Calculated properties

Formula & System & Theory & Remark & Result \\
\hline
polar orthorhombic (Pca21) Hf0.5Zr0.5O2 with Ti on 6.25% of the cation sites & (111) film at +1% biaxial strain, one quasi-random Hf15Zr15Ti2O64 cell, single domain, axis 1 the long one and 3 along the polarization as counted from fluorite & LDA & not checked against measurements & piezoelectric coefficient e$_{33}$ -1.83 C/m²; piezoelectric coefficient e$_{31}$ -2.28 C/m²; piezoelectric coefficient e$_{32}$ -1.97 C/m²; piezoelectric coefficient e$_{15}$ -0.41 C/m²; piezoelectric coefficient e$_{24}$ 0.74 C/m² \\
the aqueous half-reaction [Fe(NH3)5(H2O)]³⁺ + e⁻ ⇌ [Fe(NH3)5(H2O)]²⁺ & - & r2SCAN-D4/SMD//B3LYP-D4 with 12 explicit outer waters & the method's mean absolute error on like measurements is 0.30 V & E° vs SHE 0.20 V \\
clean W(110) surface & reacted XeF2 (split into Xe (on W) and 2 × F (on W)), areal coverage of 0.88 per square nanometer & r2SCAN on r2SCAN+rVV10 geometries & other products may be lower & work function of the adsorbate-covered surface 4.76 eV \\
clean Cu(100) surface & reaction HfCl4 → HfCl3* + Cl*, 1.01 nm² periodic slab model & optB88-vdW//r2SCAN+rVV10 & r2SCAN+rVV10 missed its lab check on barriers & activation energy E$_{a}$ referenced to the adsorbed state 0.31 eV; TS energy relative to separated reactants -0.85 eV \\
amorphous TiO2 & reaction Ti-O + NH3 → Ti-NH2 + H-O of one molecule with one Ti-O bond, lowest found in a search over such bonds & r2SCAN+rVV10 & this method missed its lab check on reaction energies; a learned potential made the glass; the search is unsure in glasses with a metal; the attacked bond doesn't fully break & reaction energy relative to the gas-phase molecule and the pristine glass (negative = exothermic) -0.34 eV \\
[Ru(H$_{2}$O)$_{6}$]³⁺(aq) & six-coordinate octahedral, total spin 1/2 & B3LYP-D4/C-PCM with no outer waters & - & bond length r(O-H) at the H bearing the most positive charge 0.975 Å; E$_{ZPE}$ 409.2 kJ mol⁻¹; Ru coordination number 6 \\
gaseous Hf(NMe2)3(OAc) & - & PBE0-D3(BJ) & - & dipole moment 0.89 D; energy of the highest-lying occupied molecular orbital -5.74 eV; calculated HOMO-LUMO energy gap 5.43 eV; vibrational zero-point energy 776.5 kJ mol⁻¹; absolute entropy at 298 K (standard state) 633 J/(mol K); harmonic IR peak position of the most intense band 1535 cm⁻¹ \\
0.25 ML O(hcp)/Ru(0001)-(2×2) & surface O atom (bonded to 3 Ru, and to Zr of the adsorbate; 0.2 Å above the adsorbate-free surface's top heavy atom) beside intact adsorbed ZrCl4, areal coverage of 0.99 per square nanometer & r2SCAN ΔSCF on r2SCAN+rVV10 geometries & its lab check passed, but had no case like this & O 1s XPS peak position on a Fermi-referenced binding-energy scale calibrated with one measured line 530.78 eV \\
boron atom replacing sulfur in a free-standing 1T-HfS$_{2}$ monolayer & - & HSE06 & a shallow level, mostly set by the cell's size; depends on the cell's size; such values missed their lab check & E(0/+1) - E$_{VBM}$ 1.87 eV; E$_{CBM}$ - E(0/+1) 0.31 eV; charge-state transition energy E(+1/0) on the absolute vacuum scale -5.18 eV \\
clean Si0.5Ge0.5(001)-2×1 & band of the Si-H stretch of SiH bonded to two Ge and Si (one mode per cell) at the reacting site after the step SiH2Cl2(g) → SiHCl2* + H* (at the two atoms of one dimer (bare Si and bare Si)), slab model with a cell area of 2.5 nm² & PBEsol & not checked against measurements; the product may have lower forms & infrared intensity per cell for polarization perpendicular to the surface 9.4 km/mol \\
elemental silicon & Fe interstitial (Fe$_\text{i}$), μ$_{i}$ = μ$_{i}$(pure element) for every species & HSE06 & a lower state may be missing; a hybrid suits this metal reservoir poorly; not checked against measurements & E$_{form}$ (E$_{F}$ at midgap) 1.46 eV; stable charge state q at midgap E$_{F}$ 1 e; E$_{f}$(q = +1, E$_{F}$ = E$_{VBM}$) 0.89 eV; E$_{f}$(q = 0, E$_{F}$ = E$_{VBM}$) 1.59 eV \\
amorphous In-Ga-Zn-O (In:Ga:Zn = 1:3:2) & O atom (bonded to 2 Ga; 2.73 Å from the defect) at an O vacancy (charge 0; the missing O was bonded to 2 Ga and 1 Zn; nearest metals Ga at 1.6 Å, Ga at 1.7 Å, Zn at 1.8 Å, Ga at 3.7 Å and Zn at 3.9 Å) & LAK on r2SCAN geometries & such values missed their lab check; a learned potential made the glass & ¹⁷O QCC (C_Q) -4.99 MHz \\
amorphous HfO2 with 6.7 OH per nm² & reaction O-[C3H9Si]* + HfCpCl3 → O-Hf(C5H5)Cl2* + [C3H9Si]Cl (HfCpCl3 = trichloro(cyclopentadienyl)hafnium) at a full inhibitor layer of (dimethylamino)trimethylsilane (bound by SiMe3(NMe2) + H* → SiC3H9* + C2H7N; 2.5 per nm²), less one molecule per cell,, 1.19 nm² cell & ωB97M-V//r2SCAN+rVV10 & not checked against measurements; one patch of a glass that a learned potential made & TS energy relative to separated reactants 0.83 eV; activation energy E$_{a}$ referenced to the adsorbed state 2.37 eV; adsorbed-product state energy with respect to the isolated reactants -0.55 eV; net reaction energy with reactants and products at infinite separation -0.19 eV \\
aluminium nitride & Ga–H defect pair (Ga$_\text{Al}$–H$_\text{i}$), charge +1, atom: Al with 4 N at 1.83 to 2.09 Å and 3 Al at 2.58 to 2.59 Å, 2.0 Å from the defect & HSE06 ΔSCF on r2SCAN geometries & such values missed their lab check, which had only other elements & Al 2p binding energy shift with respect to the pristine bulk 0.94 eV \\
bare (111) surface of Cu$_{2}$O & ordered monolayer of the carboxylic acid C19H38O2 (R-COOH → RCOO* + H*, R = octadecyl, H* on a surface anion), grafting density 3.23 molecules/nm², 1 per simulation cell & rev-vdW-DF2 & this kind of calculation missed its lab check; such changes were mostly too negative; a non-stoichiometric surface may be more stable; protons moved, so the layer isn't quite the equation's product; includes a rearrangement of the surface & work function shift relative to the uncoated surface, from the vacuum potential step in the absence of band bending -1.38 eV \\
adsorbed Ti(CH$_{3}$NCH$_{2}$) on the silicon-terminated (210) surface of TiSi (indexed with b < c < a) & - & rev-vdW-DF2 & - & minimum adsorbate–surface Ti–Si distance 2.43 Å; shortest Ti(adsorbate)–Ti(surface) bond length 2.88 Å; minimum adsorbate–surface N–Ti distance 2.15 Å; longest Ti–C bond in the adsorbed species 2.55 Å; longest C–H bond in the adsorbed species 1.15 Å; adsorbate Ti–N bond length 2.04 Å \\